Calculated properties

crystal	space group	method	result	lab value
Ba2GaSbO	P21/m	r2SCAN+rVV10	maximum phonon frequency 517 cm-1; frequency of the uppermost LO branch as q → 0 517 cm-1; ⟨ω_ph⟩ 146 cm-1; Θ_D from the first moment of the phonon DOS 281 K; largest frequency gap in the phonon band structure 142 cm-1; ZPE 27.2 meV per atom	-
AlGa₇P₈	F4̄3m	DFT (r2SCAN)	maximum phonon frequency 463 cm-1; frequency of the uppermost LO branch as q → 0 449 cm-1; ⟨ω_ph⟩ 258 cm-1; Θ_D from the first moment of the phonon DOS 496 K; largest frequency gap in the phonon band structure 48 cm-1; ZPE 48.0 meV per atom	-
Mg₂Ag₂TeO₆	C2/m	DFT (r2SCAN)	maximum phonon frequency 736 cm-1; frequency of the uppermost LO branch as q → 0 736 cm-1; ⟨ω_ph⟩ 359 cm-1; Θ_D from the first moment of the phonon DOS 689 K; largest frequency gap in the phonon band structure 0 cm-1; ZPE 66.7 meV per atom	-
Y₂LaCs₃S₆	C2/m	r2SCAN+rVV10	maximum phonon frequency 301 cm-1; frequency of the uppermost LO branch as q → 0 301 cm-1; ⟨ω_ph⟩ 153 cm-1; Θ_D from the first moment of the phonon DOS 294 K; largest frequency gap in the phonon band structure 20 cm-1; ZPE 28.5 meV per atom	-
RhSbO₄	P2₁/c	DFT (r2SCAN)	maximum phonon frequency 780 cm-1; ⟨ω_ph⟩ 409 cm-1; Θ_D from the first moment of the phonon DOS 785 K; largest frequency gap in the phonon band structure 147 cm-1; ZPE 76.1 meV per atom; constant-volume specific heat capacity at 298 K 0.370 kJ/(kg K)	-
MoMg₃O₆	R3̄	DFT (r2SCAN)	maximum phonon frequency 832 cm-1; ⟨ω_ph⟩ 382 cm-1; Θ_D from the first moment of the phonon DOS 733 K; largest frequency gap in the phonon band structure 46 cm-1; ZPE 71.1 meV per atom; constant-volume specific heat capacity at 298 K 0.702 kJ/(kg K)	-
ZnSeO₄·H₂O	C2/c	DFT (r2SCAN)	maximum phonon frequency 3360 cm-1; frequency of the uppermost LO branch as q → 0 3359 cm-1; ⟨ω_ph⟩ 682 cm-1; Θ_D from the first moment of the phonon DOS 1308 K; largest frequency gap in the phonon band structure 1646 cm-1; ZPE 126.8 meV per atom	-
Sc2V2O7	P-1	r2SCAN+U	maximum phonon frequency 852 cm-1; frequency of the uppermost LO branch as q → 0 836 cm-1; ⟨ω_ph⟩ 378 cm-1; Θ_D from the first moment of the phonon DOS 725 K; largest frequency gap in the phonon band structure 0 cm-1; ZPE 70.3 meV per atom	-
ZrMgBa₂S₅	Cmc2₁	r2SCAN+rVV10	maximum phonon frequency 428 cm-1; frequency of the uppermost LO branch as q → 0 428 cm-1; ⟨ω_ph⟩ 188 cm-1; Θ_D from the first moment of the phonon DOS 361 K; largest frequency gap in the phonon band structure 9 cm-1; ZPE 35.0 meV per atom	-
Zr₃O	R3̄c	DFT (r2SCAN)	maximum phonon frequency 438 cm-1; ⟨ω_ph⟩ 231 cm-1; Θ_D from the first moment of the phonon DOS 442 K; largest frequency gap in the phonon band structure 137 cm-1; ZPE 42.9 meV per atom; constant-volume specific heat capacity at 298 K 0.305 kJ/(kg K)	-
TeS	P212121	r2SCAN+rVV10	maximum phonon frequency 346 cm-1; frequency of the uppermost LO branch as q → 0 345 cm-1; ⟨ω_ph⟩ 154 cm-1; Θ_D from the first moment of the phonon DOS 295 K; largest frequency gap in the phonon band structure 51 cm-1; ZPE 28.6 meV per atom	-
lizardite-1T (Mg₃Si₂O₉H₄)	-	r2SCAN+rVV10	maximum phonon frequency 3852 cm-1; ⟨ω_ph⟩ 735 cm-1; Θ_D from the first moment of the phonon DOS 1411 K; largest frequency gap in the phonon band structure 2682 cm-1; ZPE 136.8 meV per atom; constant-volume specific heat capacity at 298 K 0.970 kJ/(kg K)	Mg3Si2O9H4 (serpentine): Debye temperature 540 K (from elastic constants)